Simulation summary

In experiments on unstrained CdTe (zincblende, F-43m), the band gap is 1.56 eV (300 K).
Task: estimate the HSE12s result for cinnabar-type CdTe ([11-20], [0001] shear strain component = +1.2%).
Answer: theoretical electronic band gap 1.12 eV

Q: What does DD-PBE0 give for BaO<sub>4</sub>Sn<sub>3</sub> [P-62c]?
A: The theoretical electronic band gap is 2.74 eV.

Q: What does HISS give for AgAuCuSn<sub>2</sub> [P3m1]?
A: The theoretical electronic band gap is 0.00 eV.

Q: What does r2SCAN give for CoRu<sub>5</sub>Sn<sub>6</sub> [C2/m] ((001) plane strained biaxially by +2.4%, remaining dimensions unchanged)?
A: The theoretical electronic band gap is 0.00 eV.

Task: estimate the GW (G0W0 from HSE06) result for La<sub>2</sub>O<sub>7</sub>Si<sub>2</sub> [C2/m] (at 10 GPa).
Answer: theoretical electronic band gap 7.06 eV

Task: estimate the HISS+SOC result for Te<sub>3</sub>W [Cmcm] (in the NbTe<sub>3</sub> lattice).
Answer: theoretical electronic band gap 0.00 eV

Task: estimate the HSE06 result for CuBaOH [P4/nmm].
Answer: theoretical electronic band gap 0.00 eV

In experiments on Al2O6Sr3 (Pa-3), the band gap is 6.3 eV.
Q: What does LDA give for Al<sub>2</sub>O<sub>6</sub>Sr<sub>3</sub> [R-3c]?
A: The theoretical electronic band gap is 2.64 eV.

Q: What does evGW@r²SCAN give for Ag<sub>2</sub>Cl<sub>6</sub>Sn [R-3]?
A: The theoretical electronic band gap is 4.76 eV.

Task: estimate the r2SCAN result for Bi<sub>2</sub>Cu<sub>2</sub>In [P2<sub>1</sub>/m].
Answer: theoretical electronic band gap 0.00 eV

Task: estimate the HSEsol result for Co2Ga2Se5 [P-3m1].
Answer: theoretical electronic band gap 0.00 eV

Q: What does BLYP give for BiPd<sub>2</sub>Te [P-6m2]?
A: The theoretical electronic band gap is 0.00 eV.

Q: What does SCAN give for B2PAs [P3m1] (+1.2% biaxial strain in the (0001) plane)?
A: The theoretical electronic band gap is 1.23 eV.

Task: estimate the HSEsol result for AuGa<sub>2</sub>PSe<sub>2</sub> [I-4m2].
Answer: theoretical electronic band gap 0.50 eV

Q: What does HSE06 give for MgPbSe<sub>5</sub>Sn<sub>3</sub> [Cm] (+1% uniaxial strain parallel to [001])?
A: The theoretical electronic band gap is 0.39 eV.

Q: What does CAM-B3LYP give for MnGe4S5 [I4] (spins alternating (110) planes)?
A: The theoretical electronic band gap is 3.07 eV.

Task: estimate the evGW0@r²SCAN result for Ge<sub>2</sub>Sb<sub>2</sub>Se<sub>5</sub> [Cm] (+1.5% uniaxial strain parallel to [100]).
Answer: theoretical electronic band gap 0.22 eV

Task: estimate the r2SCAN result for Ru5CuAl6 [Cmmm].
Answer: theoretical electronic band gap 0.00 eV

Task: estimate the HSE06 result for CuO<sub>3</sub>Sc [R-3c] (in the GdCuO<sub>3</sub> lattice).
Answer: theoretical electronic band gap 0.00 eV

Task: estimate the r²SCANh result for AlBMnO<sub>6</sub>Sn [R3] (in the HgAlBSnO<sub>6</sub> lattice) (remark: doubtful: a control may not isolate what it is meant to, or may not be quite as described).
Answer: theoretical electronic band gap 2.72 eV

In the lab, ZnSnAs2 (I-42d) shows a band gap of 0.7 eV.
Task: estimate the HSE06 result for chalcopyrite ZnSnAs2 [I-42d].
Answer: theoretical electronic band gap 0.70 eV

Q: What does r2SCAN give for Sc3Ni2Cu [P-3m1] (-0.8% biaxial strain in the (0001) plane)?
A: The theoretical electronic band gap is 0.00 eV.

Task: estimate the r2SCAN result for Ge<sub>5</sub>Se<sub>5</sub>SnTe [P2/m] (at 3 GPa).
Answer: theoretical electronic band gap 0.00 eV

Q: What does r2SCAN give for PdCuAsO [P4/nmm] (+1.5% biaxial strain in the (001) plane, other dimensions held)?
A: The theoretical electronic band gap is 0.00 eV.

Task: estimate the HLE16 result for HgLi<sub>2</sub>Se<sub>3</sub>SiTe [P1] (ordering with P1 symmetry, 50% of pairs unlike).
Answer: theoretical electronic band gap 1.28 eV

Task: estimate the rev-vdW-DF2 result for Se<sub>6</sub>Sn<sub>5</sub> [R-3m].
Answer: theoretical electronic band gap 0.00 eV

Q: What does HSE06 give for MgCdZn4O6 [P3m1]?
A: The theoretical electronic band gap is 1.78 eV.

Q: What does HSE06 give for Ba5Ga5Sn [P-6m2] (+2.4% biaxial strain in the (0001) plane)?
A: The theoretical electronic band gap is 0.00 eV.

Task: estimate the r2SCAN result for HfPbO4 [Cmmm] (on the lattice of HfSnO4).
Answer: theoretical electronic band gap 2.09 eV

Q: What does PBEsol give for AlCu<sub>3</sub>Ti [R-3m] (ordering with R-3m symmetry, 57% of pairs unlike)?
A: The theoretical electronic band gap is 0.00 eV.

Task: estimate the AM05 result for Br<sub>2</sub>Cl<sub>2</sub>CrRb<sub>2</sub> [I4/mmm] (spin polarization neglected).
Answer: theoretical electronic band gap 0.00 eV

Task: estimate the r2SCAN result for FeSc<sub>3</sub>Se<sub>6</sub> [R-3].
Answer: theoretical electronic band gap 0.32 eV